Simulation summary

When the reaction [C2H5S]* + HfCp(NMe2)3 → NMe2* + [C2H5S]Hf(C5H5)(NMe2)2 (HfCp(NMe2)3 = (cyclopentadienyl)tris(dimethylamido)hafnium) at a full inhibitor layer of ethanethiol (bound by EtSH + OH* → C2H5S* + H2O; 3.3 per nm²) on amorphous HfO$_{2}$ with 6.7 OH per 100 Å² of surface (surface cell area 1.19 nm², p = 10 Pa) is calculated with transition-state theory on rev-vdW-DF2//r2SCAN+rVV10 (remark: not checked against measurements; an unconfirmed saddle; one patch of a glass that a learned potential made; the separated products may be too high; with estimated vibrations), the log10 of net reaction events per site per second at 150 °C, disregarding competing reactions is -12.6, the log10 of net reaction events per site per second at 250 °C, disregarding competing reactions is -11.0 and the log10 of net reaction events per site per second at 350 °C, disregarding competing reactions is -10.0.
We ran TASK on r2SCAN geometries on ZnO:Al (P6₃mc) with [Al] = 8.8×10²⁰ cm⁻³ (2.08% of Zn sites) (periodic dopants in charge state q = 0, undoped lattice parameters from r2SCAN, w/o SOC) (remark: not checked against measurements) and found that its Fermi energy E$_{F}$ above the conduction-band minimum (CBM) is 0.976 eV.
When Hf$_{0.5}$Zr$_{0.5}$O$_{2}$ (polar orthorhombic Pca2₁) doped with Gd on 12.5% of the cation sublattice and charge-balanced by vacancies on 3.12% of O sites (one Hf$_{14}$Zr$_{14}$Gd$_{4}$O$_{62}$ quasi-random supercell as a single-domain (001) film, equibiaxial strain of -2%, Voigt axes set with 1 on the long axis and 3 on the polarization vector counted from the fluorite structure) is calculated with r2SCAN+rVV10 (remark: not checked against measurements), the elastic stiffness C$_{11}$ is 390 GPa, the elastic stiffness C$_{22}$ is 386 GPa, the elastic stiffness C$_{33}$ is 412 GPa, the elastic stiffness C$_{23}$ is 152 GPa, the elastic stiffness C$_{13}$ is 141 GPa and the elastic stiffness C$_{12}$ is 190 GPa.
When Y2RhSi3 [P63/mmc] (r2SCAN structure) is calculated with PBEsol + Boltzmann transport with a constant mean free path (remark: the same calculation in r2SCAN missed its lab check), the Hall carrier concentration n$_{H}$ at 295 K (from the magnitude of the mean R$_{H}$) is 0.809 ×10²² cm⁻³ and the μ$_{H}$/λ at 295 K (mean free path λ in nm) is 2.51 cm²/Vs.